Formula, Symmetry, System, Method, Remark, Result
c-BN, -, "O substituting for N (O_N), M_tot = 1 μ_B at q = 0, M_tot = 0 μ_B at q = -1", HISS, one charge is never the lowest (negative U); such values missed their lab check, emission FWHM at 0 K for hole capture in charge state -1 0.85 eV
amorphous form of InGaZnO4, -, "O atom (bonded to 2 In and 1 Ga at 1.85 to 2.13 Å), defect-free, melt-quenched sample 7", r2SCAN with semicore states, such values missed their lab check; a learned potential made the glass, ¹⁷O quadrupole coupling constant (C_Q) 5.22 MHz
Ta(NtBu)(NEt2)3 adsorbed on amorphous HfO2 with 6.7 OH per nm², -, "undissociated, 0.42 molecules/nm²", r2SCAN+rVV10, "one small patch, and a learned potential made the glass; at best metastable, as a reacted form is lower in r2SCAN+rVV10", "Bader charge on the adsorbate (net, positive for electron loss) 0.03 e; E_vac(after adsorption) − E_vac(before adsorption) -0.08 eV"
"amorphous SiO2 after drying, with exposed, strained Si and a free OH coverage of 1.4 per nm²", -, "MoO2Cl2 adsorbed on a full inhibitor layer of (dimethylamino)trimethylsilane (bound by SiMe3(NMe2) → SiC3H9* + C2H6N*; 0.7 per nm²), lateral cell area: 1.45 nm²", transition-state theory on HSE06-D3(BJ)//r2SCAN+rVV10, not checked against measurements; one patch of a glass that a learned potential made; the slab has a lower form; with estimated vibrations, Arrhenius activation energy of molecular desorption at 400 °C 0.88 eV; log10 of the rate coefficient for molecular desorption in s⁻¹ at 250 °C 8.0; log10 of the rate coefficient for molecular desorption in s⁻¹ at 400 °C 9.9; log10 of the rate coefficient for molecular desorption in s⁻¹ at 550 °C 11.0
"first TS of the aqueous VO(OH)2-OVO(OH)2 + H3PO4 reaction (V-O bond breaking, cluster model of V2O5)", -, "3 further explicit waters, etchant at 1 mol/L, a path on which the metal first binds the new group; at this point: V-O forms", ωB97M-V/SMD//B3LYP-D4, -, Wiberg bond index of the V–O bond to the leaving group 0.61; IAO charge on the central V atom 1.41 e; intrinsic atomic orbital (IAO) charge of the departing oxygen -0.75 e; Wiberg bond index of the forming V–O bond 0.09
TaSi2, P6222, "O atoms randomly occupying interstitial sites, N_defects/N_sites = 5.8/100, static ions, directional average", r2SCAN + Kubo-Greenwood on PBEsol geometries, not checked against measurements; the interstitials may not be on their most stable site; another site could change it twofold or more, residual resistivity ρ0 203 μΩ·cm; ratio of residual resistivity ρ0 to defect content 35 μΩ cm per % of sites
aqueous cleavage of the Sb-O bond of Sb(OH)2-OSb(OH)2 (a cluster model of the native oxide of a III-V compound of Sb) by water, -, "alt. to lowest path found, associative mechanism, pure H₂O, 3 additional explicit H₂O", ωB97M-V/C-PCM//B3LYP-D4, "this method missed its lab check; rough, as a constrained structure stands in for a saddle", activation free energy at 25 °C (largest rise from the reactants or any earlier minimum) 82.5 kJ mol⁻¹
amorphous indium gallium zinc oxide with an atomic ratio of In:Ga:Zn = 5:1:6, -, "Zn atom (bonded to 4 O at 1.93 to 2.02 Å), defect-free, melt-quenched sample 1", r2SCAN with semicore states, "such values missed their lab check; a learned potential made the glass; the sign means little, as η is near 1", C_Q (e²qQ/h) of ⁶⁷Zn 14.7 MHz
Ru(0001) (clean surface), -, "reaction Hf(NEtMe)4 → Hf(NEtMe)3* + NEtMe* (Hf(NEtMe)4 = tetrakis(ethylmethylamido)hafnium) at a full inhibitor layer of trimethoxy(propyl)silane (bound by Si(nPr)(OMe)3 → SiC6H15O3* + ½ H2; 1.9 per nm²), in-plane cell area 1.57 nm², pressure of the gas 10 Pa", transition-state theory on optB88-vdW//r2SCAN+rVV10, "not checked against measurements; the inhibitors move aside, over an unknown barrier; with estimated vibrations", "log10 of the net rate per site in s⁻¹ at 150 °C, ignoring competing reactions -25.6; log10 of the net rate per site in s⁻¹ at 250 °C, ignoring competing reactions -22.0; log10 of the net rate per site in s⁻¹ at 350 °C, ignoring competing reactions -19.6"
ordered In0.75Al0.25As, P-43m, "Ge substituting for Al (Ge_Al), alloy with an ordered atomic arrangement", HSE06 + a hydrogenic model with r2SCAN's band mass, "spin-orbit coupling matters here, and is left out; this method missed its lab check", charge-state transition level (0/+1) referenced to the VBM 1.04 eV; charge-state transition level (0/+1) under the CBM 0.00 eV
bare W(110) slab, -, "C atom (in C3H9Si; bonded to 3 H and Si) of reacted SiHMe3 (split into C3H9Si (on W) and H (on W)), adsorption density 0.88 nm⁻²", r2SCAN+rVV10, other products may be lower, shortest C–H bond length 1.09 Å; distance from C to its farthest bonded H neighbor 1.10 Å; d(C–Si) 1.89 Å; Δz above the uppermost heavy atom of the adsorbate-free surface 3.5 Å
LiPdAl2, Fm-3m, r²SCAN geometry, PBEsol + Boltzmann transport with a constant relaxation time, the same calculation in r2SCAN missed its lab check on Hall coefficients for a constant mean free path, "295 K ordinary Hall coeff. (low field, − for electrons, + for holes) 1.63 ×10⁻¹⁰ m³/C"
the reaction Al(C2H5)3* → Al(C2H5)2* + C2H5* on Al/Ni-terminated NiAl(110) precovered with 12.8 Al per nm², -, 0.94 nm² cell, harmonic transition-state theory on r2SCAN+rVV10//rev-vdW-DF2, "the same calculation in rev-vdW-DF2 missed its lab check on clean surfaces' barriers; an adsorbed state may be short-lived; no saddle, as the path falls straight to the products; may be too fast, as any rise to the separated fragments isn't counted", log₁₀ of the forward rate constant kf (s⁻¹) at 200 °C 12.2; log₁₀ of the forward rate constant kf (s⁻¹) at 300 °C 12.2; log₁₀ of the forward rate constant kf (s⁻¹) at 400 °C 12.2
amorphous TiO2 with 4.1 OH/nm², -, "reaction [C4H10O3P]* + Ru(tmm)(CO)3 → [C4H10O3P]Ru(tmm)(CO)2* + CO (Ru(tmm)(CO)3 = tricarbonyl(trimethylenemethane)ruthenium) at a full inhibitor layer of butylphosphonic acid (bound by BuPO3H2 + OH* → PC4H10O3* + H2O; 3.4 per nm²), less one molecule per cell,, in-plane cell area 1.46 nm², pressure of the gas 10 Pa", transition-state theory on optB88-vdW//r2SCAN+rVV10, "not checked against measurements; a lower path may exist; a spectator ligand has slipped on or left its metal; from a constrained structure, not a true saddle; one patch of a glass that a learned potential made; the constraint may raise the top; the reference layer relaxed to a lower form; the true top may be higher; with estimated vibrations", "activation energy of the reaction from the adsorbed state, from the local Arrhenius slope at 250 °C 1.76 eV; log10 of the surface reaction rate constant relative to the adsorbed state, k in s⁻¹, T = 250 °C -4.3; base-10 logarithm of the reactive sticking coefficient, 250 °C -16.1"
Si, -, "As at an interstitial site (As_i), M_tot = 1 μ_B at q = 0, M_tot = 0 μ_B at q = -1", hybrid DFT (HSE06), such values missed their lab check, "Franck–Condon energy EFC in final charge state 0, from the ground-state geometry of initial charge state -1 0.15 eV; Franck–Condon energy EFC in final charge state -1, from the ground-state geometry of initial charge state 0 0.11 eV"
the reaction Ir(MeCp)* → Ir(cyclo[C(CH2)CHCHCHCH])* + H* on Ir(111), -, -, harmonic transition-state theory on r2SCAN+rVV10//rev-vdW-DF2, "the same calculation in rev-vdW-DF2 missed its lab check on barriers; the barrier may be too low, as DFT didn't follow the whole path", "log₁₀ of the forward rate constant kf (s⁻¹) at 200 °C 2.7; log₁₀ of the forward rate constant kf (s⁻¹) at 300 °C 4.4; log₁₀ of the forward rate constant kf (s⁻¹) at 400 °C 5.5; log₁₀(k_−1/s⁻¹), reverse step, per site with θ = 1 for each reacting adsorbate, T = 300 °C 4.4"